Ba4MgZn3Ge4 [Imm2]; HSE06 (remark: doubtful: it includes the strain energy of another functional's geometry); energy of mixing from BaZnGe and BaMgGe in the P63/mmc structure: 9.897 meV/atom